Simulation summary

1. Ca₂IrCuN in P4/mmm, #123, Ir-site Sb (Sb_{Ir}), 1 in 6: PBEsol substitution energy 1.55 eV